When GaN (P63mc) (wurtzite, [0001] tension under constant 2 GPa hydrostatic tensile stress, other stress components relaxed, stress and strain relative to the hydrostatic state) is calculated with r²SCAN (remark: not checked against measurements), the theoretical tensile strength, taken at the first true-stress peak is 32.1 GPa and the critical engineering strain ε_c at peak tensile stress is 13.2 %.
We ran HSE06 on r²SCAN geometries on an ordered alloy with Ge on 1 of 16 Si sites in Si (Fd-3m) (neutral Si15Ge cell of symmetry F-43m, in tension along [111], other stresses relaxed) (remark: not checked against measurements; a rough estimate, from a coarse k-mesh; earlier instabilities weren't tested) and found that its ideal strength in tension, estimated at the strain where the r2SCAN stress peaks is 21.7 GPa.
We ran GGA-PBEsol on the P interstitial at the Σ3 [1-10](111) symmetrical tilt boundary of bcc W (P boundary coverage Γ = 1/(0.17 nm²), extension normal to the boundary at 0 K with the in-plane lattice clamped, bicrystal with 30 sites, least width 4.5 Å and 14 Å between adjacent boundaries) (remark: not checked against measurements; a rearranged structure's, as its atoms slid first; usually a few % past an instability) and found that its ideal tensile strength σ_max (peak normal stress) is 26.2 GPa.
When AlN (P63mc) (WZ structure, constant hydrostatic P = 8 GPa, tension ∥ [2-1-10], other σ_ij relaxed, σ and ε referenced to the hydrostatic state at P) is calculated with GGA-PBEsol (remark: not checked against measurements), the theoretical tensile strength, taken at the first true-stress peak is 26.4 GPa and the critical engineering strain ε_c at peak tensile stress is 12.5 %.
When Ge (Fd-3m) (uniaxial tension along [100] superimposed on a constant hydrostatic pressure of 4 GPa, other stress components relaxed, stress and strain relative to the hydrostatic state) is calculated with RPBE (remark: not checked against measurements), the theoretical tensile strength, taken at the first true-stress peak is 15.7 GPa and the critical engineering strain ε_c at peak tensile stress is 23.6 %.
When Ga substituting for Al at the Σ5 (210)[001] symmetric tilt grain boundary in fcc Al (one Ga atom per 0.18 nm² of boundary, pulled along its normal at 0 K with the lateral lattice held, 32-site bicrystal 4.0 Å across at its narrowest with boundaries 15 Å apart) is calculated with GGA-PBEsol (remark: not checked against measurements; usually a few % past an instability), the ideal tensile strength σ_max (peak normal stress) is 8.8 GPa.
We ran GGA-PBEsol on GaAs (F-43m) (tensile axis ∥ [110], all other σ_ij = 0) (remark: the same calculation in r2SCAN missed its lab check) and found that its theoretical tensile strength, taken at the first true-stress peak is 11.7 GPa.